crystal	case	functional	length of the new N-Si bond in the product [Å]
(0001) face of beta-Si3N4 with a mixed termination of 6.0 Cl and 6.0 NH per square nanometre	reaction Cl* + HfCp(NMe2)3 → NMe2* + Hf(C5H5)Cl(NMe2)2 (HfCp(NMe2)3 = (cyclopentadienyl)tris(dimethylamido)hafnium), 1.50 nm² cell	r²SCAN+rVV10	1.71